First-principles data

r²SCAN run on BiIn3S6 (space group P21/m), (010) surface, 7.7 Å film finished: specific surface energy = 0.42 J/m²
PBEsol run on Au3InSbBi(100) surface (space group P2_1/m), 14.8 Å film finished: specific surface energy = 0.52 J/m²
vdW-DF-cx run on CuGa2Te4(101) surface (space group I-42m), 15.5 Å film (remark: doubtful: it includes the strain energy of another functional's geometry) finished: specific surface energy = 0.56 J/m²
PBEsol run on LaIrPtSi2(100) surface (space group P4/nmm), 8.4 Å film finished: specific surface energy = 1.72 J/m²
r²SCAN run on K2OsO2Cl4(101) surface (space group I4/mmm), 21.7 Å film finished: specific surface energy = 0.07 J/m²
HSE06 run on CaMnAsH(100) surface (space group P4/nmm), 3.8 Å film (remark: doubtful: it includes the strain energy of another functional's geometry) finished: specific surface energy = 0.76 J/m²
HSEsol run on vanadium digermanide(100) surface (space group I4/mmm), 6.5 Å film (remark: doubtful: it includes the strain energy of another functional's geometry) finished: specific surface energy = 2.00 J/m²
PET-OMat-S (machine-learned potential) run on FeNi5(110) surface (space group Pmmm), 8.0 Å film finished: specific surface energy = 2.05 J/m²
LDA run on La3NiSi3(010) surface (space group Imm2), 8.7 Å film (remark: doubtful: it includes the strain energy of another functional's geometry) finished: specific surface energy = 1.45 J/m²
PBEsol run on NbCoGe(010) surface (space group Pnma), 3.7 Å film finished: specific surface energy = 2.41 J/m²
r²SCAN run on SrLa5In6(001) surface (space group Immm), 8.3 Å film finished: specific surface energy = 0.85 J/m²
SCAN+rVV10 run on Hf2VC3(001) surface (space group I4/mmm), 13.3 Å film (remark: doubtful: it includes the strain energy of another functional's geometry) finished: specific surface energy = 1.86 J/m²
PBEsol+SOC run on hexagonal samarium oxide(0001) surface (space group P-3m1), 5.8 Å film finished: specific surface energy = 0.82 J/m²
PET-OMat-S (machine-learned potential) run on Sr4Sb2N(100) surface (space group I4/mmm), 7.5 Å film finished: specific surface energy = 0.57 J/m²
r²SCAN run on MgPb3SnS5 (space group R3m), (11-20) surface, 4.0 Å film finished: specific surface energy = 0.17 J/m²
r²SCAN run on MgAg8Sn2 (space group C2/m), (110) surface, 7.9 Å film finished: specific surface energy = 0.95 J/m²